Simulation summary

With r²SCAN on r²SCAN+rVV10 geometries, we obtain for a C atom (bonded to 3 H and N; one of 6 alike) of intact adsorbed Al(NMe2)3 on amorphous SiO2 with 4.1 OH per nm² (coverage 0.69 per nm²) (remark: one small patch, and a learned potential made the glass; the surface is metastable, as it has a lower form; at best metastable, as a reacted form is lower) a ground-state Bader charge of C of 0.27 e, a Bader charge of C with the core hole (hole charge included) of -0.78 e, an increase in the adsorbate's Bader electron population with the core hole (an overestimate of the charge transfer) of 0.11 and a difference between the highest and lowest initial-state C 1s shifts of like atoms of 0.49 eV.